- PbSrPBr [R3m]: PBEsol formation energy per atom -1.2 eV/atom
- monoclinic V3ZrS3Se5 [Cm]: r²SCAN+D3(BJ) formation energy per atom -1.1 eV/atom
- hexagonal Sc3SnO2 [P6_3/mmc]: LDA formation energy per atom -2.6 eV/atom
- monoclinic Co3AgCu4 [P2/m]: PBEsol formation energy per atom 0.2 eV/atom